Computed values

| Formula | Case | Method | Remark | Segregation energy relative to a substitutional site in bulk Ir (negative = favorable segregation) [eV] |
|---|---|---|---|---|
| Ru at the Σ9 (114)[1-10] symmetric tilt grain boundary in fcc Ir | substituting for Ir 3.1 Å from the boundary plane, one solute atom per 1.25 nm² | r2SCAN | this method missed its lab check | 0.00 |